DFT results

| Compound | Space group | Theory | Remark | Heat of formation [eV per atom] |
|---|---|---|---|---|
| Na2Cu2SSe | Amm2 | r²SCAN | - | -0.7 |
| AgNb₃O₈ | C2/c, no. 15 | r²SCAN+D3(BJ)-ATM | doubtful: it includes the strain energy of another functional's geometry | -2.6 |
| Ga₄AlAs₂Sb₃ | Imm2, no. 44 | HSE | - | -0.3 |
| CaLa2Ir | R3m | r²SCAN | - | -0.5 |